DFT results

We ran PW91 on Pt2Ir2GeSi3 [Pm] and found that its density of states within about 0.2 eV of the Fermi energy is 0.152 states/eV per atom.